Formula, Symmetry, Case, Theory, Remark, Result
Ga₇P₃As₄, "R3m, No. 160", -, r2SCAN, -, calculated band gap 1.28 eV
Sr₂Pd₂Ag, "C2/c, No. 15", -, MACE-MPA-0 (machine-learned potential), -, shear modulus (Hill average) 20.12 GPa; Young's modulus (Hill average) 52.68 GPa; Poisson's ratio (Hill average) 0.309; longitudinal speed of sound in a polycrystal 3.348 km/s; transverse speed of sound in a polycrystal 1.759 km/s; elastic Debye temperature 199.4 K
Ti₆Y₂N, "P3̄m1, No. 164", at 1.5 GPa, r2SCAN, -, lattice constant a 6.356 Å; lattice constant c 4.782 Å; density 4.755 g/cm³; mean distance to the nearest neighbour 2.288 Å; shortest distance from Y to its first shell of neighbours 3.088 Å; longest distance from Y to its first shell of neighbours 3.182 Å
GeSeS, "P4/mbm, No. 127", -, SevenNet-l3i5 (machine-learned potential), -, elastic constant C44 16.41 GPa; Poisson's ratio (Hill average) 0.362; longitudinal speed of sound in a polycrystal 4.420 km/s; transverse speed of sound in a polycrystal 2.054 km/s; elastic Debye temperature 246.0 K
RuIrCo, "Pmm2, No. 25", -, PET-OMat-S (machine-learned potential), -, bulk modulus 239 GPa
B₃Al₅As₃P₅, "R3m, No. 160", -, r2SCAN, -, calculated band gap 0.87 eV
HgPbSe, "P3m1, No. 156", cell parameters taken from HgSnSe, HSE06, -, density of states within about 0.2 eV of the Fermi level 0.138 states/eV per atom
ScCsSe2O8, P-3m1, -, r2SCAN, -, calculated band gap 4.43 eV
AsFCl₂, "Cm, No. 8", -, HSE06+D3(BJ), doubtful: it relaxed to a cell whose proportions differ from the given one's by over 8%, formation energy -1.23 eV/atom
Sb₂SSe₂, "Cc, No. 9", -, PBEsol, without LO-TO splitting, highest zone-center phonon frequency 280 cm-1
InAl2As2Sb, Cm, -, DD-r2SCANH, -, calculated smallest direct gap 1.686 eV
ordered Ta₀.₅Nb₀.₅HfSe₃Te, "P3m1, No. 156", -, rVV10, -, formation energy -0.88 eV/atom
InNi₄, "Immm, No. 71", ferromagnetic configuration, PBEsol, -, formation energy 0.01 eV/atom
C₁₈H₁₂AgS₁₂, "P1̄, No. 2", -, HSE06+D3(BJ), -, calculated band gap 0.00 eV
HgAt₂, "I4̄2d, No. 122", -, HISS, without LO-TO splitting, highest zone-center phonon frequency 107 cm-1
MoCr₂Ge, "Ama2, No. 40", under biaxial strain of -3% in the (010) plane, r2SCAN, -, longest distance from Mo to its first shell of neighbours 2.932 Å; strain normal to the (010) plane 2.596 %
MoIrAu, P21/m, -, r2SCAN, -, volume 15.5 Å³/atom
ordered Sc₀.₆In₀.₂Ga₀.₂N, "Imm2, No. 44", under biaxial strain of -4.5% in the (001) plane, mBJ, -, hole mass (harmonic mean over directions) 0.533 m_e
Ce₂AgAuSi₂, "P3m1, No. 156", -, PBEsol, -, density 8.397 g/cm³; mean distance to the nearest neighbour 2.719 Å; lattice constant a 4.323 Å; lattice constant c 7.836 Å; mean distance from the Si site to its 3 nearest neighbours 2.496 Å
RbLi₂InF₆, "R3̄, No. 148", -, r2SCAN, -, calculated band gap 6.35 eV
ordered Cd₀.₈Mg₀.₂S, "I4̄m2, No. 119", -, PBEsol, -, volume 24.3 Å³/atom
Sc₃CoAl, "P6₃/mmc, No. 194", -, r2SCAN, -, density 3.662 g/cm³; mean distance to the nearest neighbour 2.594 Å; lattice constant a 6.826 Å; lattice constant c 4.962 Å; mean distance from the Al site to its 12 nearest neighbours 3.240 Å
Sc2W, I4/mmm, -, HSE03, -, volume 21.3 Å³/atom
Sc₃IrO₆, "R3̄, No. 148", under biaxial strain of +0.5% in the (0001) plane, SevenNet-l3i5 (machine-learned potential), -, volume 12.2 Å³/atom